First-principles data

We ran r²SCAN+rVV10//rev-vdW-DF2 on the CH2CHC(O)CCHC* + O* → CHCHC(O)CCHC* + OH* step on the (110) surface of Mo (remark: not checked against measurements) and found that its ΔE_rxn (species adsorbed separately) is 0.55 eV.
We ran r²SCAN+rVV10//rev-vdW-DF2 on the surface reaction CCC(CH3)CO_ads → CCC(CH2)CO_ads + H_ads on single-crystal Ru(10-15) (remark: not checked against measurements) and found that its ΔE_rxn (species adsorbed separately) is -0.09 eV.
When the reaction OH* + BuPO3H2 → O2P(OH)Bu* + H2O (BuPO3H2 = butylphosphonic acid) on methyl-functionalized amorphous SiO2 (model of SiOCH) with 2.8 Si-CH3/nm² and 1.4 OH/nm² (1.45 nm² cell) is calculated with rev-vdW-DF2//r²SCAN+rVV10 (remark: not checked against measurements; one patch of a glass that a learned potential made; the slab may have a lower form), the final-state energy with products adsorbed, relative to reactants at infinite separation is -0.74 eV, the E(separated products) − E(separated reactants) is -0.29 eV, the net reaction energy with reactants and products at infinite separation and the surface annealed is -0.40 eV and the desorption energy E_des of the gas-phase product is 0.46 eV.